Simulation summary

compound, system, theory, remark, result
junction formed by CsCl-type OsSi(110) on bcc Mo(110), "stacking from bottom to top, 11:6 coincidence cell, strain ≤ 1.4%, close-packed rows rotated by 9° from one crystal to the next", DFT (r2SCAN), an idealized interface, net Bader charge of the lower Mo normalized to interface area 2.8 e/nm²; net Bader charge per unit area on the top OsSi -2.8 e/nm²
bcc Mo(110) / Mo-terminated W5Si3-type Mo5Si3(110) junction, "stacking from bottom to top, 18:4 coincidence cell, strain ≤ 1.8%, close-packed rows rotated by 7° from one crystal to the next", DFT (r2SCAN), an idealized interface, net Bader charge of the lower Mo normalized to interface area 0.6 e/nm²; net Bader charge per unit area on the top Mo₅Si₃ -0.6 e/nm²
"Mo(110)/VSi₂(0001) contact (bcc Mo, C40 VSi₂)", "stacking from bottom to top, 10:4 coincidence cell, strain ≤ 0.8%, close-packed rows rotated by 4° from one crystal to the next", DFT (r2SCAN), an idealized interface, net Bader charge of the lower Mo normalized to interface area 0.9 e/nm²; net Bader charge per unit area on the top VSi₂ -0.9 e/nm²
the bcc Mo(110) / 4 atomic planes of bcc Ta(110) / bcc W(110) junction, "listed from the bottom up, strained by up to 2.7%, close-packed rows parallel", DFT (r2SCAN), an idealized interface, "net Bader charge of the lower Mo normalized to interface area -2.3 e/nm²; Bader net charge per nm² of interface, Ta 5.4 e/nm²; Bader charge per area on the upper W (positive = electron loss) -3.1 e/nm²"
bcc Mo(110) / L12 Al3Zr(111) junction, "bottom → top, 12:3 surface cells, ε_max = 2.9%, close-packed rows ∥", DFT (r2SCAN), an idealized interface, net Bader charge of the lower Mo normalized to interface area -4.0 e/nm²; net Bader charge per unit area on the top Al₃Zr 4.0 e/nm²
bcc Mo(110) / 3 atomic planes of N-terminated rock-salt TiN(111) / hcp Ru(0001) junction, "written from the bottom layer up, lattice-matched with 14:12:15 surface cells, strains up to 3.8%, close-packed rows misoriented by 0° at the lower interface and 19° at the upper", DFT (r2SCAN), an idealized interface, net Bader charge of the lower Mo normalized to interface area 9.9 e/nm²; net Bader charge per unit area of the TiN -14.5 e/nm²; Bader charge per area on the upper Ru (positive = electron loss) 4.6 e/nm²
N-terminated rock-salt TiN(111) barrier layer of 7 atomic planes between bcc Mo(110) leads, "bottom-to-top order, commensurate at 10:9:10 surface unit cells, ≤0.9% strain, close-packed directions aligned", DFT (r2SCAN), an idealized interface, net Bader charge of the lower Mo normalized to interface area 9.8 e/nm²; net Bader charge per unit area of the TiN -19.6 e/nm²; Bader charge per area on the upper Mo (positive = electron loss) 9.8 e/nm²
bcc Mo(110)/melt-quenched MoO₂/bcc Mo(110) junction with a MoO₂ thickness of about 14 Å, "min. energy over 3 small samples, stack read from bottom to top, orientation relationship: close-packed rows parallel", DFT (r2SCAN), a learned potential made the glass, net Bader charge of the lower Mo normalized to interface area 11.4 e/nm²; net Bader charge per unit area of the MoO₂ -18.3 e/nm²; Bader charge per area on the upper Mo (positive = electron loss) 6.9 e/nm²
bcc Mo(110) / 4 atomic planes of CsCl-type RuAl(110) / bcc Mo(110) junction, "bottom-to-top order, commensurate at 4:2:4 surface unit cells, ≤2.8% strain, close-packed directions aligned", DFT (r2SCAN), an idealized interface, net Bader charge of the lower Mo normalized to interface area 0.6 e/nm²; net Bader charge per unit area of the RuAl -1.2 e/nm²; Bader charge per area on the upper Mo (positive = electron loss) 0.6 e/nm²
Ta-terminated rock-salt TaN(111) barrier layer of 11 atomic planes between bcc Mo(110) leads, "written from the bottom layer up, lattice-matched with 6:5:6 surface cells, strains up to 0.9%, close-packed rows misoriented by 19° at the lower interface and 19° at the upper", DFT (r2SCAN), an idealized interface, net Bader charge of the lower Mo normalized to interface area -1.9 e/nm²; net Bader charge per unit area of the TaN 3.7 e/nm²; Bader charge per area on the upper Mo (positive = electron loss) -1.9 e/nm²
bcc Mo(110) / Sc-terminated CrB-type ScSi(010) junction, "bottom → top, 12:6 surface cells, ε_max = 1.7%, close-packed rows ∥", DFT (r2SCAN), an idealized interface, net Bader charge of the lower Mo normalized to interface area -1.4 e/nm²; net Bader charge per unit area on the top ScSi 1.4 e/nm²